Q: What does rev-vdW-DF2//r2SCAN+rVV10 give for the reaction O-Si(nPr)(OMe)2* + H2O → O-Si(OH)(OMe)2* + C3H8 (co-reactant's ligand exchange; following O-H* + Si(nPr)(OMe)3 → O-Si(nPr)(OMe)2* + MeOH; the grafted Si is bonded to one O of the surface) on α-cristobalite SiO2(101) terminated by 4.9 non-geminal single silanol groups per nm² (1.63 nm² cell) (remark: r2SCAN+rVV10 missed its lab check on barriers; a higher saddle may lie on the way)?
A: The ΔE‡ (from the adsorbed state) is 2.28 eV, the apparent barrier referenced to separated reactants is 1.71 eV and the reverse activation barrier measured from the adsorbed final state is 2.94 eV.